First-principles data

r2SCAN predicts that AgTeO3 (space group P21/m) has a number of 4d electrons per silver atom in filled states of 9.9, a VBM-referenced center of mass of the occupied Ag 4d partial DOS of -1.78 eV, a number of 5s electrons per tellurium atom in filled states of 1.1, a VBM-referenced center of mass of the occupied Te 5s partial DOS of -9.57 eV, a number of 5p electrons per tellurium atom in filled states of 1.6 and a VBM-referenced center of mass of the occupied Te 5p partial DOS of -5.79 eV. r2SCAN+U+rVV10 predicts that Mn₃Sb₂O₄Br₄ (space group Cmce) has a number of 2p electrons per oxygen atom in filled states of 5.1, a VBM-referenced center of mass of the occupied O 2p partial DOS of -4.17 eV, a number of 4p electrons per bromine atom in filled states of 5.6 and a VBM-referenced center of mass of the occupied Br 4p partial DOS of -2.54 eV. r2SCAN+rVV10 gives K2CdBr3Cl (space group Immm) a number of 3p electrons per potassium atom in filled states of 6.0, a VBM-referenced center of mass of the occupied K 3p partial DOS of -12.10 eV, a number of 4d electrons per cadmium atom in filled states of 10, a VBM-referenced center of mass of the occupied Cd 4d partial DOS of -7.01 eV, a number of 4p electrons per bromine atom in filled states of 5.7 and a VBM-referenced center of mass of the occupied Br 4p partial DOS of -0.94 eV. r2SCAN gives Ba₂YPtO₆ (space group Fm3̄m) a number of 5p electrons per barium atom in filled states of 5.9, an EF-referenced center of mass of the occupied Ba 5p partial DOS of -11.29 eV, a number of 4d electrons per yttrium atom in filled states of 1.4, an EF-referenced center of mass of the occupied Y 4d partial DOS of -3.22 eV, a number of 5d electrons per platinum atom in filled states of 7.3 and an EF-referenced center of mass of the occupied Pt 5d partial DOS of -4.48 eV.